First-principles data

crystal	symmetry	case	method	remark	result
Hf2Cr3Si	P6_3/mmc, #194	Zr substitutional on Hf (Zr_Hf), 1/12 substitution	optB88-vdW	doubtful: it includes the strain energy of another functional's geometry	substitution energy 0.07 eV
La3Pd2Ag	R-3c, #167	neutral vacancy on the La sublattice (V_La), 24-site supercell	OFR2	-	density of states within about 0.4 eV of the Fermi level 0.888 states/eV per atom
Ga5AlP6	Pmm2	Se substituting for P (site 1 of 4), 1 in 12	DFT (PBEsol)	-	substitution energy 0.68 eV
LaAgCdP2	P3m1, #156	Co substitutional on Ag (Co_Ag), 1/9 substitution	SCAN+rVV10	doubtful: it includes the strain energy of another functional's geometry	substitution energy 0.07 eV
CdZn2S2Te	P3m1, #156	neutral Zn on the Cd site (Zn_Cd), relative to the pure elements, supercell of 24 atoms	r2SCAN meta-GGA	-	formation energy -0.24 eV
Mn2FePtNi4	P-1	-	r2SCAN meta-GGA	doubtful: it relaxed to a cell whose proportions differ from the given one's by over 8%	density of states within about 0.4 eV of the Fermi level 0.546 states/eV per atom; spin polarisation near the Fermi level -44.94 %; largest spin moment on one atom 3.773 μB; energy of mixing from Fe3PtNi4 and Mn3PtNi4 in the C2/m structure 5.918 meV/atom
Ti4NiZn	P4/mmm, #123	-	r2SCAN meta-GGA	-	volume 15.3 Å³ per atom
V2Mo2Al3	R-3m	neutral Mo vacancy, 28-atom cell, from the pure elements	HSE06 hybrid DFT	doubtful: it includes the strain energy of another functional's geometry	formation energy 2.14 eV